At the DFT (PBEsol) level, monoclinic ordered ZrMoSi0.5Ge0.5 [P21/m, no. 11] shows a V/N of 16.8 Å^3/atom. At the r2SCAN+rVV10 level, orthorhombic RbKS [Pnma, no. 62] shows a theoretical widest DOS gap near the Fermi level E_F of 2.897 eV and a theoretical ε(lowest unoccupied) − ε(highest occupied) of 2.897 eV. According to DFT (r2SCAN), Ti substituting for Nb in HfNbCS [P-6m2] (1 in 8) has an average DOS within approximately ±0.4 eV of the Fermi level of 0.332 states/eV per atom. According to PBEsol+DMFT, tetragonal YMn2Ge2 [I4/mmm, no. 139] has a maximum PM-phase persistent d-shell moment of 3.134 μB and a largest unscreened (instantaneous) d-shell local moment of 3.390 μB. At the MACE-MPA-0 (machine-learned potential) level, the (101) tetragonal Co4Pt5Ni4 surface [I4/m, no. 87] (10.2 Å thick layer) shows a surface formation energy of 2.29 J/m². At the DSH level, a neutral Te self-interstitial in triclinic AgMnInTe3 [P1, no. 1] (calculated in a cell of 36 atoms) shows a theoretical widest DOS gap near the Fermi level E_F of 1.381 eV, a theoretical ε(lowest unoccupied) − ε(highest occupied) of 1.381 eV, a cell spin magnetic moment of 0.000 μB and a maximum spin magnetic moment on a single atom of 4.735 μB. According to optB88-vdW, the (110) cubic CaCuBi surface [F-43m, no. 216] (7.0 Å thick layer) (remark: doubtful: it includes the strain energy of another functional's geometry) has a surface formation energy of 0.82 J/m². According to DFT (LDA), a neutral P vacancy in a sheet of AsP (32-atom cell) (remark: doubtful: a missing or small moment may come from starting with too little spin, or none) has a work function φ of 5.49 eV. At the v2-sregTM level, Sc2Pt2Ga3Al [Cm] shows an average DOS within approximately ±0.2 eV of the Fermi level of 0.377 states/eV per atom. According to DFT (PBEsol), trigonal Pt2AuAg3 [P-3m1, no. 164] has an average DOS within approximately ±0.4 eV of the Fermi level of 0.372 states/eV per atom, a G_H of 57.86 GPa, an isotropic Young's modulus in the Voigt–Reuss–Hill (VRH) scheme of 156.8 GPa, a C11 of 306.4 GPa, a C12 of 135.3 GPa and a C13 of 121.7 GPa. At the MACE-MPA-0 (machine-learned potential) level, RhCo5Ir3 [Imm2] shows a ΔH_f of 0.05 eV atom⁻¹. According to DFT (PBEsol), the (11-20) trigonal BaGaGeH surface [P3m1, no. 156] (4.3 Å thick layer) has an E_vac − E_VBM of 3.63 eV.